r²SCAN run on Nb₇S₈ (No. 156) finished: unscreened Drude plasma frequency ħω_p = 1.69 eV, lowest principal unscreened plasma frequency = 1.50 eV, total solar absorptance of an opaque surface = 49 %, daylight transmittance of a 10 nm film = 25 %, mean imaginary part of the interband dielectric function from 800 to 2500 nm = 33
r²SCAN run on YSc₄Ru₅ (No. 123) finished: unscreened Drude plasma frequency ħω_p = 6.80 eV, lowest principal unscreened plasma frequency = 6.04 eV, lowest-energy plasmon = 11.16 eV, total solar absorptance of an opaque surface = 39 %, daylight transmittance of a 10 nm film = 35 %, bandwidth of hyperbolic dispersion = 0.00 eV